Computed values

binary-encounter-Bethe (BEB) theory on Hartree-Fock orbitals with an ωB97M-V threshold gives gaseous MoFCl4 (name: tetrachlorofluoromolybdenum) (remark: not checked against measurements; its ionization threshold is unsure; Hartree-Fock's electronic state may differ from DFT's) an electron-impact ionization rate coefficient (Maxwellian electrons, kT = 2 eV) of 2.5e-16 m³/s, an electron-impact ionization rate coefficient (Maxwellian electrons, kT = 3 eV) of 2.4e-15 m³/s, an electron-impact ionization rate coefficient (Maxwellian electrons, kT = 5 eV) of 1.8e-14 m³/s and an electron-impact ionization rate coefficient (Maxwellian electrons, kT = 10 eV) of 1e-13 m³/s.